DFT results

Crystal & Case & Method & Remark & ε(+1/0) − E$_{VBM}$, 4H-SiC [eV] \\
\hline
Si dangling bond (backed by two C and one N) with added SH near the interface of nitrided SiO2 on 4H-SiC(11-20) & 0.7 Å into the 4H-SiC from interface 2 & HISS & one site in one model; one charge is only metastable; a lower structure may be missing; the same calculation in HSE06 missed its lab check & -0.35 \\